Relaxed structures from a DFT study of randomly placed interstitial C atoms in Al3Zr (I4/mmm); D023 structure, 5.8 per 100 lattice sites

They can include metastable forms, forms that only their symmetry keeps from distorting, and reference structures, such as a clean host or a free molecule. Many lattices were held, and may come from another functional. Learned potentials proposed many of the starting structures, and made any amorphous part.

A periodic cell (156 Al, 12 C and 52 Zr atoms), relaxed in PBEsol with the lattice free:
220
Lattice="-7.9968 -11.9673 -0.0001 12.0237 -7.9973 0 0 0 17.5425" pbc="T T T"
Al 4.033 -17.998 0
C 0.009 -15.97 0
Al 2.013 -15.959 0
C 4.021 -15.98 0
Al 6.036 -15.993 0
Al -4.001 -13.956 0
Al 4.021 -13.957 0
Al 8.013 -13.959 0
Al 0.016 -13.948 0
Al -5.986 -11.952 0
Al -1.986 -11.988 0
Al 2.025 -11.993 0
Al 6.026 -12.009 0
Al -3.97 -9.995 0
Al -0.02 -10.02 -0.001
Al 4.002 -9.994 -0.001
Al 8.019 -9.976 0
C -3.959 -7.97 0
C 0.084 -8.012 0
Al 5.993 -7.958 0
Al 10.003 -7.967 0
Al -1.941 -7.931 -0.001
Al 2.07 -7.944 -0.001
Al 0.02 -5.993 0
Al 4.013 -6.02 0
Al 7.996 -6.016 0
Al 1.965 -4.057 0
Al -2.049 -4.046 0
C -0.062 -3.967 0
C 3.971 -4.014 0
Al 5.995 -3.994 0
Al 0.046 -1.958 0
Zr -3.979 -11.979 2.075
Zr 0.026 -11.979 2.089
Zr 4.022 -11.98 2.083
Zr 8.025 -11.978 2.079
Zr 4.006 -7.995 2.11
Zr 7.992 -7.988 2.076
Zr 12.013 -8.002 2.071
Al 2.011 -17.988 2.211
Zr 0.012 -15.967 2.195
Zr 4.015 -15.965 2.186
Al -1.983 -13.955 2.205
Al 2.017 -13.952 2.215
Al 6.025 -13.958 2.212
Al -5.993 -9.995 2.18
Al -1.978 -10 2.204
Al 2.033 -10.002 2.227
Al 6.01 -9.985 2.164
Al 10 -9.97 2.204
Zr -3.987 -7.981 2.187
Zr 0.025 -7.99 2.2
Al -1.99 -5.984 2.233
Al 6.003 -6.013 2.228
Zr 0.005 -3.991 2.191
Zr 4.014 -3.998 2.197
Al 2.007 -1.979 2.201
Al 2.016 -5.996 2.256
Al 4.023 -18.011 4.341
Al -5.986 -11.968 4.314
Al 6.007 -11.943 4.349
Al 7.989 -9.98 4.344
Al 9.995 -8.003 4.32
Al 0.002 -1.969 4.349
Al -1.981 -15.96 4.433
Al 6.022 -15.974 4.364
Al 2.007 -15.937 4.397
Al -3.956 -13.942 4.387
Al 0.018 -13.94 4.415
Al 3.989 -13.929 4.38
Al 8.042 -13.947 4.374
Al -1.968 -11.995 4.359
Al 2.019 -11.967 4.392
Al -3.99 -10.021 4.352
Al 0.045 -10.002 4.396
Al 4.016 -9.98 4.394
Al 2.045 -7.994 4.434
Al 6.001 -8.013 4.389
Al -1.991 -7.95 4.403
Al 0.016 -5.992 4.446
Al 4.032 -6.03 4.435
Al 7.975 -6.032 4.387
Al -2.012 -4.002 4.376
Al 2.025 -4.028 4.413
Al 4.017 -15.964 6.525
Al -3.987 -11.971 6.534
Al 8.018 -11.981 6.494
Al -3.998 -7.978 6.54
Al 12.015 -8.004 6.523
Zr 2.007 -17.972 6.574
Al 0.006 -15.95 6.555
Zr 6.021 -13.969 6.577
Al 0.03 -11.983 6.563
Al 4.003 -11.967 6.555
Zr -5.999 -9.978 6.562
Zr -1.984 -9.976 6.58
Zr 10.018 -9.992 6.574
Al 0.028 -7.963 6.571
Al 4.022 -7.99 6.612
Al 8 -8.001 6.554
Al 0.002 -4.011 6.567
Al 4.037 -4.006 6.564
Zr 2.006 -2.003 6.578
Zr -1.98 -13.955 6.689
Zr 2.021 -13.968 6.683
Zr 2.014 -9.98 6.698
Zr 6.015 -9.997 6.674
Zr -2.009 -5.984 6.684
Zr 2.029 -5.982 6.702
Zr 6.026 -5.999 6.698
Al 4.017 -17.96 8.771
C 2.013 -17.929 8.772
Al -1.966 -15.956 8.772
Al 6.011 -15.991 8.771
Al 2.078 -15.931 8.771
Al 0.02 -13.961 8.771
Al 4.006 -14.032 8.771
Al -3.951 -13.913 8.771
C 6.028 -13.95 8.771
Al -6.004 -11.971 8.771
Al -2.038 -11.985 8.771
Al 2.026 -11.99 8.771
Al 6.028 -11.941 8.771
C -6.028 -9.993 8.772
Al -4.017 -9.969 8.771
C -1.972 -9.972 8.771
Al 0.048 -9.972 8.771
Al 4.004 -9.997 8.771
C 9.993 -10.021 8.771
Al 7.99 -9.938 8.771
Al -2.054 -7.957 8.771
Al 2.011 -7.959 8.771
Al 6.033 -8.005 8.771
Al 10.075 -7.995 8.771
Al 7.995 -6.062 8.771
Al -3.982 -6.044 8.771
Al 0.002 -5.987 8.771
Al 4.039 -5.97 8.771
Al -1.953 -4.029 8.771
Al 1.949 -4.019 8.771
Al 0 -1.955 8.771
C 2.039 -2.008 8.772
Zr 2.013 -9.981 10.844
Zr 2.028 -5.983 10.841
Zr 6.025 -5.999 10.845
Zr -1.981 -13.955 10.853
Zr 2.021 -13.969 10.859
Zr 6.014 -9.997 10.868
Al 4.02 -7.991 10.929
Zr -2.01 -5.985 10.858
Zr 2.006 -17.973 10.968
Al 0.004 -15.951 10.988
Al 4.016 -15.965 11.018
Zr 6.02 -13.97 10.965
Al -3.988 -11.972 11.008
Al 0.029 -11.983 10.978
Al 4.002 -11.968 10.986
Al 8.017 -11.982 11.047
Zr -6.001 -9.979 10.98
Zr -1.985 -9.977 10.961
Zr 10.017 -9.993 10.968
Al -3.999 -7.979 11.003
Al 0.027 -7.964 10.971
Al 7.999 -8.001 10.988
Al 12.014 -8.005 11.02
Al 0.001 -4.011 10.975
Al 4.036 -4.007 10.979
Zr 2.005 -2.004 10.964
Al -1.983 -15.96 13.11
Al 2.005 -15.937 13.146
Al 0.017 -13.941 13.128
Al 2.018 -11.969 13.149
Al 0.044 -10.004 13.147
Al 4.015 -9.981 13.148
Al -1.993 -7.951 13.14
Al 2.044 -7.995 13.108
Al 0.014 -5.993 13.096
Al 4.03 -6.031 13.107
Al 2.023 -4.029 13.13
Al 4.021 -18.013 13.202
Al 6.02 -15.976 13.179
Al -3.958 -13.943 13.156
Al 3.987 -13.93 13.163
Al 8.04 -13.948 13.168
Al -5.987 -11.97 13.229
Al -1.97 -11.996 13.183
Al 6.006 -11.944 13.193
Al -3.992 -10.022 13.19
Al 7.988 -9.981 13.198
Al 6 -8.013 13.153
Al 9.993 -8.004 13.223
Al 7.973 -6.033 13.156
Al -2.013 -4.003 13.166
Al 0.001 -1.97 13.194
Al 2.01 -17.989 15.332
Zr 0.01 -15.967 15.347
Al -1.984 -13.955 15.338
Al 2.016 -13.953 15.328
Al 6.024 -13.959 15.33
Al -1.979 -10.001 15.337
Al 2.033 -10.003 15.313
Al 9.999 -9.971 15.339
Zr 0.024 -7.991 15.341
Al -1.991 -5.985 15.308
Al 2.015 -5.997 15.285
Al 6.002 -6.014 15.314
Zr 4.013 -3.998 15.345
Al 2.006 -1.98 15.343
Zr 4.013 -15.965 15.356
Al -5.994 -9.996 15.362
Al 6.01 -9.986 15.377
Zr -3.988 -7.982 15.355
Zr 4.006 -7.996 15.432
Zr 0.004 -3.992 15.351
Zr -3.98 -11.979 15.468
Zr 0.025 -11.979 15.453
Zr 4.021 -11.98 15.458
Zr 8.024 -11.978 15.462
Zr 7.991 -7.989 15.467
Zr 12.012 -8.002 15.472

A periodic cell (156 Al, 12 C and 52 Zr atoms), relaxed in PBEsol with the lattice free:
220
Lattice="10.0023 1.9938 8.769 1.9973 13.9988 -8.7747 -10.0112 10.0008 8.7719" pbc="T T T"
Zr 2 13.986 -6.594
Al 0.001 15.992 -6.505
Al 2.034 11.954 -4.365
Al -0.029 13.987 -4.404
Al 3.992 13.96 -4.368
Al 2 16.034 -4.408
Al 0.021 9.968 -4.346
Al 6.007 13.989 -2.266
Al -2.009 18.011 -2.264
Al 1.981 6.019 -2.194
Al 2.014 9.99 -2.162
Zr -0.001 11.999 -2.175
Al -2.004 13.997 -2.227
Al 2.006 13.998 -2.218
Zr 0 16.005 -2.198
Zr 4 15.999 -2.188
Al 1.998 18.016 -2.219
Zr -4.015 20.005 -2.218
Zr -0.003 8.014 -2.052
Zr 3.996 7.997 -2.053
Zr 4.006 11.994 -2.063
Zr 8.007 15.985 -2.097
Al 0.059 2.008 -0.014
Al 1.942 3.965 -0.002
Al 0.003 6.024 0.011
Al 4.049 6.032 0.016
Al -2.002 7.999 0.007
Al 2.007 7.997 0.024
Al 6.003 8.001 0.023
Al 0.007 9.976 0.02
Al 3.994 9.981 0.03
C -0.003 11.998 0.015
Al 2.021 12.042 0.024
Al 5.975 12.004 0.024
C 8.012 12.004 0.011
Al -2.023 12.069 0.008
Al -4.028 13.956 0.003
Al 0.002 14.035 0.009
Al 3.967 13.967 0.018
Al 7.998 14.02 0.003
C -4.001 15.941 0
Al -2.006 15.99 0.001
Al 2 15.966 0.003
C 4.055 15.978 0.001
Al 6.054 15.982 -0.003
Al 9.965 15.97 -0.014
C 11.975 15.984 -0.017
C -0.013 16.059 0.003
Al -4.001 17.958 -0.004
Al -0.033 18.049 -0.013
Al 3.941 18.001 -0.013
Al -6.037 19.973 -0.011
C -4.029 19.975 -0.016
Al -2.009 20.001 -0.019
Al 1.988 19.971 -0.024
Al -4.077 22.006 -0.024
Zr -0.013 4.006 2.079
Zr -4.004 7.987 2.052
Zr -0.003 8.014 2.096
Zr 3.994 7.998 2.105
Zr 8.013 8.009 2.11
Zr -4.002 11.99 2.073
Zr 4 11.995 2.12
Zr 7.999 15.986 2.08
Zr -8.019 20 2.104
Zr -0.013 19.999 2.067
Zr 4.005 19.988 2.051
Al 1.989 1.998 2.226
Zr 3.996 4.007 2.192
Al -1.989 6.016 2.202
Al 1.976 6.02 2.224
Al 6.001 6.021 2.214
Al -2.016 9.984 2.212
Al 2.013 9.988 2.245
Al 5.99 9.985 2.24
Zr 0.005 11.994 2.205
Zr 8 11.987 2.207
Al -6.017 13.987 2.215
Al 2.003 13.995 2.249
Zr -4.018 16 2.203
Zr -0.002 16.001 2.2
Zr 3.995 15.989 2.192
Al -6.022 18.003 2.247
Al -2.013 18.007 2.233
Al 1.996 18.016 2.195
Zr -4.018 19.996 2.191
Al -6.014 21.99 2.21
Al -1.999 21.991 2.204
Al -2.007 13.992 2.262
Al 6.001 13.983 2.291
Al 10.001 13.987 2.283
Al 5.999 17.985 2.271
Al -4.002 9.979 4.326
Al -6.016 11.973 4.304
Al 1.993 20.035 4.321
Al 5.963 20.021 4.337
Al 0.017 21.996 4.321
Al 3.96 21.999 4.296
Al 4.023 1.986 4.401
Al -1.965 4.045 4.376
Al 1.963 4.042 4.379
Al 6.006 3.973 4.394
Al -3.976 6.042 4.356
Al -0.001 6.027 4.385
Al 3.971 6.045 4.382
Al 8.026 6.043 4.389
Al -1.994 8.007 4.372
Al 1.991 8.005 4.396
Al 5.995 8.029 4.377
Al 9.993 8.01 4.437
Al -0.001 9.966 4.418
Al 3.993 9.991 4.41
Al 7.992 9.974 4.437
Al -2.034 11.95 4.381
Al 2.03 11.977 4.439
Al 5.97 11.971 4.44
Al -4.02 13.968 4.366
Al 0.022 13.98 4.423
Al 3.995 13.952 4.441
Al 7.966 14 4.405
Al -6.007 16.04 4.423
Al -2.019 16.046 4.415
Al 2.003 15.963 4.416
Al 6.006 15.967 4.394
Al -0.017 18.029 4.377
Al 3.983 18.032 4.354
Al 7.995 17.965 4.358
Al -6.034 19.99 4.445
Al -1.991 19.979 4.384
Al -4.041 21.981 4.406
Al -1.989 24.005 4.372
Al -8.008 18.026 4.451
Al -4.013 18.016 4.452
Al 4.002 3.992 6.477
Al 8.01 3.986 6.478
Al -3.998 7.998 6.513
Zr -6.011 9.996 6.542
Al -8.017 11.996 6.519
Al -4.009 11.997 6.514
Al 0.003 11.981 6.546
Al -0.011 16.006 6.502
Al -0.008 20.008 6.486
Al 3.982 20.002 6.516
Al -0.004 23.988 6.478
Zr 6.006 5.996 6.572
Al -0.006 7.989 6.582
Al 3.985 8.001 6.556
Al 8.014 8.009 6.573
Al 3.994 11.988 6.616
Al 7.985 11.977 6.578
Zr -6.016 14.002 6.579
Zr -2.013 14 6.587
Al -4.01 16.02 6.589
Al 3.991 15.981 6.562
Zr 1.99 18.007 6.581
Zr 5.99 17.996 6.568
Al -4.018 19.984 6.597
Zr -2.006 21.994 6.589
Zr 1.985 21.997 6.646
Zr -2.007 6.003 6.66
Zr 2.009 5.989 6.678
Zr 9.993 5.996 6.683
Zr -2.008 9.995 6.666
Zr 1.992 9.987 6.691
Zr 5.992 9.977 6.696
Zr 1.985 13.999 6.695
Zr 6.003 13.987 6.692
Zr -1.997 18.007 6.707
Al -2.041 7.993 8.747
Al 2.002 7.991 8.747
Al -7.979 10.012 8.749
Al -3.972 9.986 8.745
Al -0.018 10.006 8.749
Al 6.019 3.951 8.76
Al 3.976 5.972 8.754
C 6.005 5.968 8.762
Al 8.038 5.975 8.761
Al 5.999 8.004 8.759
C -5.954 10.018 8.753
Al 3.983 9.978 8.752
Al -6.022 12.014 8.753
Al -2.067 11.975 8.757
Al 1.976 11.994 8.756
Al 6.016 11.98 8.765
C -6.077 14.027 8.772
Al -4.035 13.966 8.77
C -1.977 13.994 8.77
Al 0.032 14.025 8.769
Al 3.994 14.009 8.765
Al -2.085 16.019 8.785
Al 2.067 15.998 8.773
Al -0.058 17.994 8.784
C 1.939 18.021 8.774
Al 3.988 18.058 8.772
Al -2.001 19.975 8.79
Al 2.028 20.035 8.77
Al 0.029 22.007 8.77
Al 2.075 23.964 8.753
Zr -2.011 10 10.834
Zr 1.985 9.987 10.803
Zr 1.976 14.007 10.835
Zr 6.007 5.992 10.944
Al -0.011 7.991 10.896
Al 3.984 8.002 10.946
Al 3.989 11.991 10.905
Zr -6.006 9.999 10.953
Al -4.007 12 10.986
Al 0.001 11.982 10.959
Zr -2.012 14.002 10.957
Al -0.012 16.008 11.041
Zr 1.986 18.005 10.971
Al -0.01 20.005 11.072
Al -0.001 9.963 13.079
Al 3.99 9.998 13.062
Al -2.02 11.957 13.134
Al 1.995 11.986 13.061
Al 0.017 14.014 13.138
Al 1.975 15.978 13.157
Al 1.989 9.989 15.26
Zr -0.001 11.983 15.331

A periodic cell (156 Al, 12 C and 52 Zr atoms), relaxed in PBEsol with the lattice free:
220
Lattice="-12.0033 4.0065 -0.0001 -3.9959 -16.0102 -0.0002 0.0001 0.0001 17.5325" pbc="T T T"
Al -8.06 -14.014 0
Al -3.967 -14.026 0
C -12.048 -12.067 0
Al -14.038 -11.973 0
Al -10.015 -11.971 0
C -7.972 -11.987 0
Al -5.956 -12.009 0
Al -11.961 -10.035 0
Al -8.051 -9.971 0
Al -3.973 -10.001 0
Al -14.007 -8.011 0
C -11.975 -8.012 0
Al -9.972 -8.003 0
Al -5.981 -7.999 0
Al -2.037 -7.995 0
Al -11.938 -5.991 0
Al -8.077 -6.023 0
Al -3.979 -6.006 0
C -12.054 -3.996 0
Al -10.03 -3.998 0
C -7.983 -4.003 0
Al -5.961 -3.995 -0.001
Al -2.016 -4.046 0
Al -11.963 -1.996 0
Al -8.05 -1.981 0
Al -3.988 -1.969 0
C -11.981 0.044 0
Al -9.972 -0.044 0
Al -6.005 0.009 0
Al -1.994 0.014 0
Al -7.966 1.947 0
Al -12.002 2.045 0
Zr -4.002 -12.013 2.069
Zr -8.001 -8 2.085
Zr -3.992 -8.006 2.078
Zr -4.003 -3.979 2.073
Zr -8.009 -0.012 2.089
Zr -3.992 0.013 2.076
Zr -0.003 -0.014 2.083
Al -5.98 -14.024 2.201
Zr -11.997 -12.012 2.191
Zr -7.991 -12.009 2.188
Al -14.018 -10.004 2.21
Al -9.996 -10.002 2.234
Al -5.981 -9.992 2.207
Zr -12.003 -7.999 2.194
Al -14.017 -6.006 2.215
Al -9.998 -6 2.247
Al -5.984 -6.008 2.209
Al -2.02 -5.997 2.209
Zr -12.003 -3.998 2.202
Zr -7.999 -3.995 2.191
Al -10.001 -2.002 2.241
Al -5.988 -1.98 2.214
Al -2.016 -1.983 2.204
Zr -12.009 0.001 2.189
Al -6.001 1.98 2.211
Al -10.005 1.994 2.297
Al -4.03 -14.024 4.349
Al -3.982 -10 4.34
Al -5.995 -8 4.327
Al -4.004 -5.998 4.32
Al -7.969 -14.054 4.379
Al -14.031 -11.995 4.359
Al -9.996 -11.978 4.399
Al -5.971 -12.028 4.366
Al -11.969 -9.987 4.405
Al -8.015 -9.959 4.378
Al -14.028 -7.98 4.379
Al -9.977 -7.992 4.427
Al -2.021 -8.041 4.379
Al -11.998 -6 4.438
Al -8.013 -6.028 4.394
Al -5.969 -3.967 4.379
Al -2.047 -3.969 4.371
Al -11.985 -2.015 4.411
Al -7.991 -1.98 4.421
Al -3.995 -1.983 4.377
Al -9.968 -0.025 4.394
Al -5.993 -0.033 4.361
Al -2.003 -0.004 4.376
Al -12.044 2.035 4.377
Al -7.988 1.966 4.363
Al -9.994 -3.998 4.453
Al -7.987 -12.009 6.475
Al -3.996 -12.011 6.479
Al -3.999 -8.007 6.535
Al -4.001 -3.981 6.547
Al -12.012 0.003 6.475
Al -3.982 -0.01 6.549
Al -12.003 -12.007 6.55
Zr -14.007 -10.005 6.578
Zr -5.994 -9.998 6.574
Al -11.983 -7.989 6.558
Al -8.006 -8.006 6.562
Zr -5.996 -5.997 6.571
Zr -2.012 -6.005 6.577
Al -11.991 -4.017 6.556
Al -8.01 -3.975 6.554
Al -7.999 -0.009 6.562
Al -0.017 -0.001 6.557
Zr -10.009 2.005 6.576
Zr -6.001 1.995 6.576
Zr -5.989 -14.011 6.671
Zr -9.992 -10.013 6.688
Zr -14.009 -6.004 6.684
Zr -9.984 -6.001 6.702
Zr -10.015 -1.989 6.689
Zr -5.993 -1.984 6.688
Zr -1.998 -2.007 6.677
Al -4.015 -14.073 8.766
C -9.956 -13.987 8.766
Al -7.947 -14.015 8.766
Al -5.98 -12.062 8.766
Al -13.981 -12.022 8.766
Al -10.028 -11.982 8.766
Al -11.981 -10.065 8.766
C -5.984 -10.064 8.766
C -13.999 -9.96 8.766
Al -8.009 -9.957 8.766
Al -3.975 -9.96 8.765
Al -14.007 -7.952 8.766
Al -9.998 -8.011 8.766
Al -5.958 -7.992 8.766
Al -2.048 -8.032 8.766
Al -11.981 -5.991 8.766
Al -8.028 -6.046 8.766
Al -4.013 -6.034 8.766
C -1.962 -6.012 8.766
C -6.038 -5.95 8.766
Al -9.993 -3.993 8.766
Al -5.945 -3.951 8.766
Al -2.057 -3.989 8.766
Al -11.963 -1.988 8.766
Al -8.012 -1.997 8.766
Al -3.988 -1.994 8.766
Al -9.947 -0.034 8.766
Al -6.052 -0.008 8.766
Al -1.99 -0.01 8.766
C -10.057 1.948 8.767
Al -12.047 2.05 8.766
Al -8.018 2.053 8.766
Zr -9.992 -10.014 10.844
Zr -14.01 -6.004 10.848
Zr -9.984 -6.001 10.831
Zr -10.015 -1.989 10.843
Zr -5.993 -1.985 10.844
Zr -5.99 -14.011 10.861
Zr -1.998 -2.007 10.856
Al -12.004 -12.007 10.983
Zr -14.007 -10.005 10.955
Zr -5.995 -9.998 10.958
Al -11.984 -7.99 10.975
Al -8.007 -8.006 10.969
Al -4 -8.007 10.995
Zr -5.996 -5.998 10.96
Zr -2.012 -6.005 10.955
Al -11.992 -4.018 10.977
Al -8.011 -3.975 10.978
Al -4.002 -3.981 10.984
Al -7.999 -0.009 10.97
Al -3.983 -0.01 10.982
Al -0.018 -0.001 10.975
Zr -10.01 2.004 10.956
Zr -6.002 1.995 10.956
Al -7.988 -12.009 11.058
Al -3.997 -12.012 11.053
Al -12.013 0.003 11.058
Al -9.997 -11.978 13.134
Al -11.971 -9.988 13.129
Al -9.978 -7.992 13.106
Al -11.999 -6.001 13.095
Al -8.014 -6.029 13.139
Al -9.994 -3.999 13.079
Al -11.986 -2.015 13.122
Al -7.992 -1.981 13.112
Al -9.968 -0.026 13.139
Al -7.969 -14.055 13.154
Al -4.031 -14.025 13.184
Al -14.033 -11.995 13.175
Al -5.972 -12.028 13.167
Al -8.016 -9.96 13.154
Al -3.983 -10.001 13.192
Al -14.029 -7.981 13.153
Al -5.996 -8 13.205
Al -2.023 -8.042 13.153
Al -4.005 -5.999 13.212
Al -5.97 -3.967 13.154
Al -2.047 -3.969 13.162
Al -3.995 -1.984 13.156
Al -5.994 -0.033 13.171
Al -2.003 -0.004 13.156
Al -12.044 2.034 13.156
Al -7.99 1.966 13.17
Al -10.005 1.994 15.237
Al -5.981 -14.024 15.33
Zr -11.998 -12.012 15.341
Zr -7.992 -12.01 15.344
Al -14.019 -10.005 15.323
Al -9.997 -10.002 15.299
Al -5.981 -9.992 15.325
Zr -12.003 -7.999 15.338
Al -14.017 -6.006 15.317
Al -9.998 -6 15.284
Al -5.985 -6.008 15.323
Al -2.02 -5.997 15.324
Zr -12.003 -3.999 15.33
Zr -8 -3.996 15.34
Al -10.002 -2.002 15.291
Al -5.988 -1.981 15.319
Al -2.016 -1.983 15.328
Zr -12.01 0 15.343
Al -6.002 1.98 15.321
Zr -8.001 -8 15.447
Zr -8.009 -0.012 15.443
Zr -0.003 -0.014 15.45
Zr -4.002 -12.013 15.464
Zr -3.992 -8.006 15.454
Zr -4.003 -3.979 15.459
Zr -3.992 0.013 15.456
